Simulation summary

Task: estimate the PET-OMAD-S (machine-learned potential) result for Hf4ZrTiN2 [Cmmm] (1 + 1 superlattice).
Answer: volume 16.6 Å3/atom

Q: What does r2SCAN meta-GGA give for ordered Si$_{0.5}$Ge$_{0.5}$O$_{2}$ [P222$_{1}$, orthorhombic] (4 + 4 superlattice)?
A: The volume is 15.4 Å3/atom.

Q: What does r2SCAN+SOC give for A15 Nb$_{3}$Te?
A: The volume is 18.3 Å3/atom.

Task: estimate the optB88-vdW result for Hf2Ru2SiGe [P-6m2] (2 + 2 superlattice).
Answer: volume 16.6 Å3/atom

Q: What does DFT (PBEsol) give for NiRuSi$_{2}$Sr [I$\bar{4}$m2, tetragonal]?
A: The volume is 16.8 Å3/atom.

Q: What does revTPSS give for Rh2Ag [P-3m1]?
A: The volume is 14.5 Å3/atom.

Task: estimate the r2SCAN+D3(BJ)-ATM result for AuIn$_{4}$Sb [R$\bar{3}$m, rhombohedral].
Answer: volume 26.9 Å3/atom

Q: What does MACE-MPA-0 (machine-learned potential) give for Ag$_{2}$PbSe$_{3}$ [Cmc2$_{1}$, orthorhombic]?
A: The volume is 29.6 Å3/atom.